Simulation summary

Crystal  Symmetry  Case  Functional  Remark  Electron effective mass [m_e]
Pb2CdHgS3Se  R3m, no. 160  1/1 SL  DFT-r2SCAN  -  0.22
B4SbAsP2  Pm  1 + 1 superlattice  MS2  -  0.29
RbKH2S2O6  P1  1 + 1 superlattice  DFT-r2SCAN  -  1.47
ordered Mg0.5Zn0.5S  P3m1, no. 156  1/1 SL  mTASK  -  0.28
La2AgAuO4  P2  2 + 2 superlattice  SG4  -  0.55
Ca2MoWO8  I-4, no. 82  1/1 SL  AM05  doubtful  3.71
ZnCd5S2Te4  P3m1, no. 156  -  DFT-r2SCAN  -  0.12
Li3AgH4Se4  P2, no. 3  -  DFT-HSE06  -  0.37
Cd2ZnHgS4  Pm, no. 6  1/1 SL  mBJ  -  0.22
LiNbO3-type MgTiO3  -  -  DFT-HSE06  -  1.69
Sc3InS6  R3, no. 146  -  MGGAC  -  0.80
Si4N4SO  Cm, no. 8  -  DFT-PBEsol  -  0.75
NiPtO4  P-3m1, no. 164  1/1 SL  EV93  -  1.30
ScInNb2O8  P21, no. 4  2/2 SL  mTASK  doubtful  1.92
SrCaMgH6  P3m1, no. 156  1/1 SL  LMBJ  -  0.60
In2SeSH2  P1  1 + 1 superlattice  rev-vdW-DF2  -  0.27
ordered Hf0.5Zr0.5O2  P21, no. 4  4/4 SL  HLE17  -  1.69
wurtzite MgS  P63mc  -  WC  -  0.24
wurtzite-derived Mg2PN3  -  -  N12  -  0.42
Cs3RbSn4Bi2Sb2  Pm, no. 6  2/2 SL  DFT-r2SCAN  doubtful: the gap is so narrow that the bands may be inverted  0.47
Ag2AlGaO4  P-3m1, no. 164  1/1 SL  DFT (LDA)  -  0.40
Li2Au2SeS  Amm2  1 + 1 superlattice  TM  -  0.44
SrCaMo2O8  I-4, no. 82  1/1 SL  DFT-r2SCAN  -  2.75
SrY2Se2S2  P2/m, no. 10  3/3 SL  DFT-r2SCAN  -  0.46